DFT results

* NbZnAl2 intermetallic (P4/mmm, No. 123): r2SCAN+rVV10 mass density 5.79 g/cc, E_coh 4.32 eV/atom, electronic DOS g(EF) 0.365 per eV per atom
* Al2Se3 (dialuminum triselenide) (Cc, No. 9): a learned potential, on slabs that it relaxed and DFT didn't area-weighted surface energy of the Wulff shape (MLIP-relaxed slabs, no DFT relaxation) 0.62 J m-2, fractional contribution of the dominant facet family to the Wulff surface area, using MLFF-relaxed rather than DFT-relaxed slabs 18 %, Wulff shape flatness (MLIP-relaxed slabs, no DFT relaxation) 1.03, equilibrium crystal shape (ECS) elongation from MLFF-relaxed slabs without DFT relaxation 1.08, equilibrium morphology sphericity (slabs optimised by ML potential, not by DFT) 0.94